Calculated properties

C2 Fe1 Th1 [Cc] was studied in r2SCAN, where its net magnetization equals 0.0 μB/atom.

Within r2SCAN, aluminum niobate (AlNbO₄) [P2/c] is found to have a net magnetization of 0.0 μB/atom.